hydroxylated monoclinic ZrO2 (-111) surface with a bridging OH density of 4.5 nm⁻², MoO2Cl2 adsorbed on a full inhibitor layer of aniline (bound by aniline + OH* → C6H6N* + H2O; 2.3 per nm²), less one molecule per cell,, simulation cell cross-section 1.33 nm² by r²SCAN+rVV10 → shortest O–Zr distance between the molecule and the surface (O in the molecule, Zr in the surface) 2.34 Å, shortest Mo–O distance between the molecule and the surface (Mo in the molecule, O in the surface) 2.05 Å, h(Mo) of the precursor above the uppermost heavy atom of the unperturbed layer -1.1 Å, q_Bader of the adsorbed molecule -0.24 e